Compound  Space group  Case  Functional  Remark  Surface energy [J/m²]
(3 3 1)-oriented NiCdBi surface  F-43m, no. 216  spin-unpolarized  RPBE  -  0.51
(11-20)-oriented BaCu2Al3 surface  P6/mmm, no. 191  -  r2SCAN+rVV10  -  1.03
(0001)-oriented PmAg3Te3 surface  R-3, no. 148  -  r2SCAN meta-GGA  -  0.36
(0 1 0)-oriented Er3OS2F3 surface  Cc, no. 9  -  r2SCAN meta-GGA  -  0.51
NaSr17Cu18P18  P-3m1  (11-20) surface  r2SCAN meta-GGA  -  1.00
(3 1 1)-oriented Mn15Ni16Bi surface  Fm-3m, no. 225  -  r2SCAN meta-GGA  perhaps lowered by a distortion  1.93
(10-11)-oriented Mo2AlC MAX phase surface  -  -  r2SCAN meta-GGA  -  2.16
(1 0 1)-oriented Pd5AuTe surface  P4/mmm, no. 123  -  r2SCAN meta-GGA  -  1.16
Ti3CO  C2/c  (110) surface  r2SCAN meta-GGA  -  1.83
(10-11)-oriented Li2Ta4O11 surface  R-3c, no. 167  -  r2SCAN meta-GGA  -  1.19
(4 1 1)-oriented TaPd8 surface  I4/mmm, no. 139  -  r2SCAN meta-GGA  -  1.82
(3 1 1)-oriented WMo3 surface  Fm-3m, no. 225  -  r2SCAN meta-GGA  -  3.48